Computed values

At the r2SCAN meta-GGA level, a neutral S vacancy (next to 4 Zn) in ordered Cd₀.₂Zn₀.₈S₀.₄Te₀.₆ (Cm) (30-site supercell, all Δμ = 0 relative to the elemental phases) shows a defect formation energy of 3.21 eV.

According to DFT (PBEsol), a neutral Y vacancy (next to 3 P and 3 S) in Y₈P₃S₄ (C2/m) (30-site supercell, all Δμ = 0 relative to the elemental phases) (remark: doubtful) has a defect formation energy of 3.81 eV.

At the DFT (PBEsol) level, a neutral P vacancy in PtCaP (P-3m1) (54-site supercell, all Δμ = 0 relative to the elemental phases) (remark: doubtful) shows a defect formation energy of 3.13 eV.

At the DFT (PBEsol) level, a neutral Nb-on-Cu antisite in NbIrCu4 (F-43m) (24-atom cell, from the pure elements) shows a defect formation energy of 1.62 eV.

According to DFT (PBEsol), neutral interstitial Ge in VMgGe (P4/nmm) (24-site supercell, all Δμ = 0 relative to the elemental phases) has a defect formation energy of 2.51 eV.

At the r²SCAN+SOC level, a neutral S vacancy (next to 2 Fe, 1 Rh and 1 S) in RhFeS₄ (P2₁/c) (24-site supercell, all Δμ = 0 relative to the elemental phases) (remark: doubtful: it includes the strain energy of another functional's geometry) shows a defect formation energy of 1.62 eV.

According to PET-OMat-S (machine-learned potential), a neutral In vacancy in UPdIn (P31m) (27-atom cell, from the pure elements) has a defect formation energy of 1.83 eV.

According to r²SCAN+rVV10, a neutral Sn vacancy in SnFe₃Hf₂ (P6₃/mmc) (36-site supercell, all Δμ = 0 relative to the elemental phases) has a defect formation energy of 3.35 eV.